Simulation summary

* rhombohedral silver bismuth diselenide (space group R-3m): GGA-PBE net magnetic moment 0.00 μB/atom
* SrZn2 (space group Imma): GGA-PBE net magnetic moment 0.00 μB/atom
* NH4Se2Br3 (space group C2): r2SCAN+D4 net magnetic moment 0.00 μB/atom
* HfOsReTa (space group Pnma): GGA-PBE net magnetic moment 0.00 μB/atom
* H2InRb (space group Cmcm): r2SCANh net magnetic moment 0.00 μB/atom
* BaAuTl (space group P-62m): GGA-PBE net magnetic moment 0.00 μB/atom
* Au2Mn6Sn (space group Cmcm): r2SCAN meta-GGA net magnetic moment 0.00 μB/atom
* AsRhTe (space group Pmn2_1): r2SCAN+rVV10 net magnetic moment 0.00 μB/atom